{"formula": "Ge (Fd-3m) with C on 0.463% of the Ge sites (2.0×10²⁰ cm⁻³)", "case": "periodic array of neutral dopants, at the undoped r2SCAN lattice, no spin-orbit coupling, conduction band edge taken at L", "xc": "TASK on r2SCAN geometries", "remark": "not checked against measurements", "number of free carriers per dopant in the host's bands": 0.00}